the sodium lithium plutonium oxide Na₄LiPu₃O₁₂ (Im3̄m, #229) was studied in r2SCAN, where its formation energy equals -2.35 eV per atom.

Within r2SCAN+rVV10 shifted to the HSE06 gap, MoW₂Te₂Se₄ (P3m1, #156) is found to have a refractive index at long wavelengths of 3.63, an electronic permittivity of 13.2, a refractive index at 589 nm of 4.33, a birefringence at long wavelengths of 0.796, a birefringence at 589 nm of 1.265 and an onset of direct absorption at 1 per μm of 1.49 eV.

Within r2SCAN, the lanthanum chromium silicide La₂CrSi₂ (C2/m, #12) is found to have a largest spin moment within a sphere of 3.45 μB.

Within r2SCAN, Na2Te2O7 (Imma) is found to have a bulk modulus of 112 GPa.

C₉H₆Cu₃O₉ (P2₁/m, #11) was studied in HSE06, where its calculated least direct gap equals 3.97 eV.

NaCs₂BAs₂ (C2/m, #12) was studied in r2SCAN+rVV10, where its electrons per atom (filled shells, Cs 5p) equals 6.0, its band centre from the valence band top (filled shells, Cs 5p) equals -8.97 eV, its electrons per atom (filled shells, B 2p) equals 2.5, its electrons per atom (filled shells, As 4s) equals 1.6, its band centre from the valence band top (filled shells, As 4s) equals -9.71 eV and its electrons per atom (filled shells, As 4p) equals 4.2.

Ni₂Cu₈Au intermetallic (C2/m, #12) was studied in r2SCAN, where its mean Bader charge (Ni) equals -0.06 e, its mean Bader charge (Cu) equals 0.09 e and its mean Bader charge (Au) equals -0.57 e.

Experimentally, Cu3Si (phase not stated) has a formation enthalpy of -13.6 kJ/mol. Within r2SCAN, Cu3Si (P63/mmc) is found to have a formation energy of -0.05 eV per atom.

Na₂KBO₃ (Pmmn, #59) was studied in r2SCAN, where its gap slope with pressure equals 101 meV/GPa, its calculated gap slope with log volume equals -5.42 eV, its calculated least direct gap slope with log volume equals -5.98 eV and its hydrostatic bulk modulus equals 53.8 GPa.

Within r2SCAN, FeRh4Al5 (P4/mmm) is found to have a mean Bader basin volume (Fe) of 18.3 Å³, a mean Bader basin volume (Rh) of 21.2 Å³ and a mean Bader basin volume (Al) of 5.0 Å³.

Within r2SCAN+rVV10, the cesium sodium silver arsenide CsNaAgAs (P2₁/m, #11) is found to have a formation energy of -0.44 eV per atom.

the magnesium cobalt aluminum boride Mg₂Co₅AlB₂ (P4/mbm, #127) was studied in r2SCAN, where its resistivity times mean free path along worst axis equals 26.7 ×10⁻¹⁶ Ω m².

the zinc manganese niobium oxide Zn₂MnNbO₆ (P1, #1) was studied in HSE06, where its calculated band gap equals 2.63 eV.

Within r2SCAN, La₂PdPt₃Ga₂ intermetallic (P3m1, #156) is found to have a wavelength (dip in reflectance) of 570 nm and a reflectance (dip in reflectance) of 40 %.

The 119Sn Mössbauer spectrum of CuHfSn2S5 (Cmc21) was studied in r2SCAN, where its mean isomer shift against CaSnO3 or SnO2 equals 3.38 mm/s.

Within r2SCAN+U+rVV10, the magnesium vanadium bromide MgVBr₄ (P2/m, #10) is found to have a quadrupole coupling size (V) of 0.150 MHz and a highest NQR line (V) of 0.030 MHz.

Within r2SCAN+rVV10, BaIn2Te4 (P4/nbm) is found to have a gap slope with pressure of -62.1 meV/GPa, a calculated gap slope with log volume of 1.48 eV, a calculated least direct gap slope with log volume of 1.59 eV and a hydrostatic bulk modulus of 23.8 GPa.

Within HSE06, RbAgZrSe3 (P21/m) is found to have a calculated least direct gap of 1.32 eV and a calculated band gap with spin-orbit coupling of 1.19 eV.

Within r2SCAN, Hf₆VZn₅ intermetallic (Cmmm, #65) is found to have a sizes of spin moments (with spin-orbit coupling, V) of 1.95 μB.

the calcium palladium zinc phosphide Ca₂PdZn₂P₃ (P6₃/mmc, #194) was studied in r2SCAN, where its interband ε2 (0.5 eV) equals 0.82, its interband ε2 (0.75 eV) equals 5.8, its interband ε2 (1 eV) equals 5.7, its interband ε2 (1.25 eV) equals 2.9, its interband ε2 (1.5 eV) equals 1.6 and its interband ε2 (2 eV) equals 5.5.

Within HSE06, NH₄Y(C₂O₄)(SO₄)·H₂O (P2₁/c, #14) is found to have a calculated least direct gap of 5.23 eV and a calculated band gap with spin-orbit coupling of 5.23 eV.

NbW₃Be₈ intermetallic (P3m1, #156) was studied in r2SCAN, where its resistivity times mean free path along worst axis equals 29.4 ×10⁻¹⁶ Ω m².

Within r2SCAN, the palladium copper phosphide Pd₅CuP (P4/mmm, #123) is found to have a nearest neighbours (Pd–P) of 2.40 Å and a nearest neighbours (Pd–Cu) of 2.75 Å.

Within r2SCAN, ScPd₂Ga₂Sn intermetallic (P3̄m1, #164) is found to have a field gradient Vzz (Sc) of 0.19 ×10²¹ V/m², a field gradient's asymmetry (Sc) of 0.00, a quadrupole coupling size (Sc) of 0.992 MHz, a highest NQR line (Sc) of 0.213 MHz, a field gradient Vzz (Pd) of 5.52 ×10²¹ V/m² and a field gradient's asymmetry (Pd) of 0.00.

Mg₄Pd₃In₈ intermetallic (P4̄m2, #115) was studied in r2SCAN, where its plasma frequency equals 6.01 eV, its rms Fermi velocity equals 9.06 ×10⁵ m/s, its resistivity times mean free path equals 13.3 ×10⁻¹⁶ Ω m², its lowest plasma frequency equals 5.30 eV, its highest plasma frequency equals 6.33 eV and its resistivity times mean free path along best axis equals 12.1 ×10⁻¹⁶ Ω m².

the indium tin oxide In₂SnO₅ (Cmcm, #63) was studied in r2SCAN, where its electrons per atom (filled shells, Sn 5s) equals 0.6, its band centre from the valence band top (filled shells, Sn 5s) equals -6.04 eV, its electrons per atom (filled shells, Sn 5p) equals 0.9, its band centre from the valence band top (filled shells, Sn 5p) equals -3.29 eV, its electrons per atom (filled shells, In 5s) equals 0.6 and its band centre from the valence band top (filled shells, In 5s) equals -4.57 eV.

the potassium actinium indium sulfide K₃Ac₂InS₆ (C2/m, #12) was studied in r2SCAN+rVV10, where its electron effective mass equals 0.66 electron masses.

Within r2SCAN, CdGeIrO6 (P-31c) is found to have a distance to the next valence band of its spin of 0.00 eV.

Within r2SCAN+rVV10 shifted to the HSE06 gap, the cesium rubidium indium chloride Cs₂RbInCl₄ (P2/m, #10) is found to have a refractive index at long wavelengths of 1.72, an electronic permittivity of 2.95, a refractive index at 589 nm of 1.76, a birefringence at long wavelengths of 0.004, a birefringence at 589 nm of 0.004 and a Abbe number of 24.

NbRbOBr₄ (C2, #5) was studied in r2SCAN+rVV10, where its electrons per atom (filled shells, Br 4p) equals 5.4 and its band centre from the valence band top (filled shells, Br 4p) equals -1.21 eV.

Within r2SCAN+U+rVV10, LiV5Cl12 (C2/m) is found to have a states at the Fermi level per eV per atom of its element (V 3d) of 1.12 and a states at the Fermi level per eV per atom of its element (Cl 3p) of 0.060.

N₂H₈VO₈P₂ (P4bm, #100) was studied in r2SCAN+U+rVV10, where its nearest neighbours (N–H) equals 1.02 Å, its nearest neighbours (P–O) equals 1.50 Å and its nearest neighbours (V–O) equals 1.59 Å.